Computed values

| Crystal | Symmetry | System | Functional | Remark | Quadrupole coupling constant eQV_zz/h for titanium-47 [MHz] |
|---|---|---|---|---|---|
| rutile (TiO$_2$) | - | Ir-for-Ti substitution (Ir$_{Ti}$), charge +2, spin 3/2, about D2h symmetry, nucleus: Ti with 6 O at 1.86 to 2.06 Å, 3.06 Å from the atom with the most spin, mean of 2 alike | DD-PBE0 on HSE06 geometries | not checked against measurements | 10.5 |
| tetragonal SrTiO$_3$ | I4/mcm, #140 | Au-for-Ti substitution (Au$_{Ti}$), charge -2, spin 1/2, about C1 symmetry, nucleus: Ti with 6 O at 1.81 to 2.03 Å, 3.92 Å from the atom with the most spin | r²SCAN on HSE06 geometries | not checked against measurements; this charge is never the stable one; some of the distortion may be the host's own | -19.1 |
| orthorhombic HfO$_2$ | Pca2$_1$, #29 | F-Ti pair (F$_{O}$–Ti$_{Hf}$), charge +2, spin 1/2, on the O site with 3 Hf at a mean 2.10 Å, about C1 symmetry, nucleus: Ti with 6 O at 1.88 to 2.10 Å and 1 F at 2.47 Å, part of the defect, 2.1 Å from the atom with the most spin | r²SCAN on HSE06 geometries | not checked against measurements; the electron may be partly the host's own | 46.0 |